1. KPr(SO4)2 (P-1): DFT-r2SCAN avg. on-site spring constant k of K 48 N/m, avg. on-site spring constant k of Pr 186 N/m, avg. on-site spring constant k of S 1237 N/m, avg. on-site spring constant k of O 361 N/m
2. rhombohedral BeK4As2 (R-3m, No. 166): HSE06+SOC intrinsic a-axis conductivity normalised by the relaxation time τ at 900 K 0.00098 ×10¹⁸ per Ω m s, c-axis electrical conductivity per relaxation time σ/τ of the undoped material at 900 K 0.00084 ×10¹⁸ per Ω m s
3. magnetoplumbite-type strontium hexaaluminate: DFT-r2SCAN (remark: has imaginary modes; without LO-TO splitting) highest phonon wavenumber at q = 0 (without LO–TO splitting) 887 cm^-1
4. Cd3(BO3)2 (Pnnm): DFT-r2SCAN static relative permittivity 9.5
5. CuIn5Te8 (P-42m): r2SCAN+rVV10 and r2SCAN α_e 0.215, stabilisation energy of the electron polaron 3.9 meV, electron-polaron mass m_pol 0.11 m_e, α_h 0.474, binding energy E_pol of a hole polaron 8.6 meV, hole polaron effective mass 0.51 m_e
6. YbCdPb (P-62m): DFT-r2SCAN pressure shift rate of the highest-frequency vibrational mode 5.0 cm-1/GPa, −∂ln ν/∂ln V for the topmost phonon mode 2.00, smallest Gruneisen parameter of phonon modes at 50 cm-1 and above 1.5, bulk modulus (K) 48 GPa
7. hexagonal Al3BC3 (P63cm, No. 185), T/K = 300: DFT-r2SCAN lattice contribution to the thermal conductivity parallel to a 63 W/(m K), b-axis lattice thermal conductivity 63 W/(m K), κ_lat (c axis) 15 W/(m K)
8. tetragonal Zr3Ge (P42/n, No. 86): DFT-r2SCAN Zr RMS displacement per axis at 298 K 0.077 Å, Ge RMS displacement per axis at 298 K 0.073 Å
9. α-praseodymium metaborate, T/K = 600: DFT-r2SCAN median group velocity v_g of the heat carriers in the direction of maximum thermal conductivity 3.2 km/s, median τ_ph (heat carriers, highest-κ direction) 0.60 ps
10. tetragonal AgCa4O5 (I4/m, No. 87): DFT-r2SCAN (remark: has imaginary modes; may be too low, without LO-TO splitting) upper limit of the phonon spectrum 480 cm^-1
11. ZrTeO5 (C2/c): DFT-r2SCAN averaged LO-phonon energy E_LO 76 meV
12. distorted infinite-layer FeCaO2: r2SCAN+U upper limit of the phonon spectrum 651 cm^-1, arithmetic mean of the phonon frequencies 296 cm^-1, θ_D (from mean phonon frequency) 569 K, maximum phonon gap 0 cm^-1, energy of zero-point lattice vibrations 55.1 meV/atom, mass-specific isochoric heat capacity at 298 K 0.647 J/g·K
13. Hf5Al2C3 (R-3m): DFT-r2SCAN mean coefficient of linear thermal expansion at 1000 K 7.8 ppm/K, mean coefficient of linear thermal expansion at 1300 K 7.9 ppm/K
14. tetragonal MgAg2SiS4 (I-42m, No. 121): DFT-r2SCAN (remark: signs depend on the cell's orientation) second-order NLO tensor element d14 -2.60 pm/V
15. Ba5Ga6O14 (Cmc21): DFT-r2SCAN highest polar LO phonon frequency 755 cm^-1
16. orthorhombic K2SiAs2 (Ibam, No. 72), holes: HSE06+SOC thermopower at 900 K for a doping level of 1e+18 cm⁻³ 703 μV K⁻¹, thermopower at 900 K for a doping level of 1e+19 cm⁻³ 504 μV K⁻¹, thermopower at 900 K for a doping level of 1e+20 cm⁻³ 308 μV K⁻¹, thermopower at 900 K for a doping level of 1e+21 cm⁻³ 119 μV K⁻¹